Calculated properties

According to r2SCAN+U+rVV10, TcCoO4 (No. 65) has a volume of 9.9 Å³/atom.
At the DFT (r2SCAN) level, RuCaB2 (No. 62) shows a ΔEf of -0.34 eV atom⁻¹.
According to DFT (r2SCAN), antiperovskite InNi3C (spin polarization neglected) has a ΔEf of -0.05 eV atom⁻¹.
According to DFT (PBE), Be2Ni2As (No. 164) has a bulk modulus of 138 GPa.
At the optB86b-vdW level, ErNaTe2 (No. 166) shows a volume of 30.6 Å³/atom.
According to hybrid DFT (HSE06), CsNdZnTe3 (Cmcm) (remark: 4f levels left out) has a calculated smallest direct band-gap energy Eg,dir of 2.07 eV.
At the hybrid DFT (HSE06) level, CoLiCs2Cl6 (No. 166) shows a calculated smallest direct band-gap energy Eg,dir of 3.31 eV.
According to hybrid DFT (HSE06), Fe4NaS4 (No. 65) has a calculated bandgap energy of 0.83 eV.
According to a learned potential, on a structure that the potential relaxed and DFT didn't, NiMnAs (No. 216) has a volume of the MLFF-optimized structure without DFT optimization of 14.76 Å³/atom, a MLFF formation energy E_form of the MLFF-optimised structure without DFT re-optimisation of -0.375 eV atom⁻¹ and a ΔE_MLIP vs. competing phases (MLIP-relaxed, not DFT-relaxed) of 36 meV atom⁻¹.
According to DFT (r2SCAN), Pt3HfY2 (No. 71) has a ΔEf of -1.30 eV atom⁻¹.
According to DFT (r2SCAN), AgRb3O2 (No. 72) has a magnetic moment per atom of 0.00 μB/atom.
According to r2SCAN+rVV10, Cd3AsAt3 (No. 38) has a ΔEf of -0.34 eV atom⁻¹.
According to hybrid DFT (HSE06), Cs2PoF6 (No. 164) has a volume of 21.7 Å³/atom.
At the DFT (r2SCAN) level, Pt3BaB2 (No. 191) shows a volume of 15.1 Å³/atom.
At the DFT (r2SCAN) level, MoCaO3 (No. 167) shows a magnetic moment per atom of 0.00 μB/atom.
At the DFT (r2SCAN) level, CaLiP (No. 62) (gap: HSE06, wavelength: 589, thickness: 500) shows a calculated Kane energy parameter of the lowest vertical band-to-band transition of 0.00 eV.